{"compound": "C6 Hf1 Nb3 Si2", "space_group": "P3m1", "method": "r2SCAN", "density of states within about 0.4 eV of the Fermi level [states/eV per atom]": 0.253}
{"compound": "Ge1 Si1", "space_group": "Pm", "system": "+1% biaxial strain in the (001) plane", "method": "PET-OMAD-S (machine-learned potential)", "energy relative to the unstrained cell [meV/atom]": 2.253, "mean in-plane stress, positive in tension [GPa]": 1.676}